Calculated properties

Crystal; Symmetry; Case; Method; Remark; Result
Sb2SeTe2; R3m, #160; 2D slab, 1 layer; PBEsol+D3(BJ); doubtful; E_vac − E_VBM 4.95 eV
ZnHgMgS3; P3m1, #156; -; PBEsol; -; computed energy gap 0.90 eV
Ni2FeOsB4; Pm, #6; -; PET-OMat-S (machine-learned potential); -; volume 8.6 Å³ per atom
alpha-tungsten monocarbide; -; F_{C}, 1 in 18; r2SCAN; -; ΔE_sub 1.13 eV